Calculated properties

1. Li2WTcO6 (R3, rhombohedral): r2SCAN+U computed band-gap energy 1.40 eV
2. Tl3PS4 (R3m, rhombohedral): HSE06 computed band-gap energy 1.96 eV; vs experimental value: Tl3PS4 (Pnma): band gap = 2.2 eV (from P K emission and absorption edges, error 0.3 eV, X-ray emission and absorption)
3. L12 Pt3In (Pm-3m, cubic): PBE computed band-gap energy 0.00 eV; vs experimental value: band gap = 0 eV (Cu3Au type, a metal, no gap)
4. Na4BeP2 (R-3m): HSE06 computed band-gap energy 1.67 eV
5. NiPdP4 (P21/c, monoclinic): HSE06 computed band-gap energy 0.36 eV
6. Na3Se (Pm-3m, cubic): PBE computed band-gap energy 0.00 eV
7. Ba2Si (Pnma, orthorhombic): HSE06 computed band-gap energy 0.28 eV
8. Cs3SbS2F4 (P-1, triclinic): r2SCAN+rVV10 computed band-gap energy 1.81 eV
9. CdI2-type ZrTe2: r2SCAN+D4 computed band-gap energy 0.00 eV
10. CsTmMo2O8 (Pccm, orthorhombic): HSE06 (remark: 4f levels left out) computed band-gap energy 5.00 eV
11. Nb2Br7F3 (C2, monoclinic), start: r²SCAN: GW (G0W0@r2SCAN) computed band-gap energy 3.74 eV
12. Ba2CuO2Cl (R3m, rhombohedral): an optimally tuned hybrid with spin-orbit coupling computed band-gap energy 4.95 eV
13. BaAg2Se2 (P-3m1): HSEsol computed band-gap energy 1.51 eV
14. Li2FeF5 (C2/c, monoclinic): r2SCAN+U computed band-gap energy 3.63 eV
15. Sr2PI (R-3m, rhombohedral): HSE06 computed band-gap energy 2.26 eV
16. KTaSe3 (Pna21, orthorhombic): HSE06 computed band-gap energy 0.00 eV
17. TlCl (P213): HSE06 computed band-gap energy 3.52 eV; vs experimental value: TlCl (cubic, Pm-3m): band gap = 3.2 eV
18. Sr3Sc4O9 (R3, rhombohedral): PBE computed band-gap energy 3.84 eV
19. Ca3InSnI5 (P3m1, trigonal): optB86b-vdW computed band-gap energy 0.25 eV
20. Mn2Ni4SnGe (R-3m, rhombohedral): r2SCAN computed band-gap energy 0.00 eV
21. CaY2HfO6 (R3): HSE06 computed band-gap energy 6.40 eV
22. LuMgV2O6 (P1, triclinic): HSE06 computed band-gap energy 2.01 eV
23. Bi3InO5Te (Pc): r2SCAN+rVV10 computed band-gap energy 0.32 eV
24. MnPCl7 (P63, hexagonal): r2SCAN+U computed band-gap energy 2.01 eV